{"formula": "fully strained Al0.25Ga0.75N on (0001) GaN", "case": "Ga atom (bonded to 4 N at 1.89 to 2.33 Å and 1 H at 1.94 Å; bonded to the added H; 4.3 Å into the Al0.25Ga0.75N from the interface at the N face (000-1) of GaN) at interstitial H (charge +1; 2.3 Å into the Al0.25Ga0.75N from the interface at the N face (000-1) of GaN) in a stack", "xc": "PBEsol ΔSCF on HSE06 geometries", "remark": "atoms' shifts narrowly missed their lab check; one small model of the interface; the alloy is an ordered stand-in; includes this model's interface dipole", "core-level Ga 2p binding-energy shift (relative to the mean line inside the GaN without the defect) [eV]": 1.10, "initial-state part of the Ga 2p shift (relative to the mean line inside the GaN without the defect) [eV]": 1.20, "final-state (screening) part of the Ga 2p shift (relative to the mean line inside the GaN without the defect) [eV]": -0.10}
{"formula": "non-crystalline Ga-Zn oxide of metal composition Ga:Zn = 5:1", "case": "Ga atom (neighbours O at 1.80, 1.86 and 1.91 Å; H at 1.66 Å; nearest metal Ga at 2.95 Å; 1.6 Å from the defect) at an O vacancy holding one H (charge +1; as H on metal; the missing O was bonded to 3 Ga; nearest metals Ga at 1.6 Å, Ga at 1.9 Å, Ga at 3.0 Å, Ga at 3.2 Å and Ga at 3.6 Å)", "xc": "LAK ΔSCF on r²SCAN geometries", "remark": "not checked against measurements; a learned potential made the glass; includes a lasting rearrangement of the glass; without the cell's charged background, about 0.2 eV higher per unit of positive charge", "core-level Ga 2p binding-energy shift (relative to its element's mean in the defect-free film) [eV]": 0.50}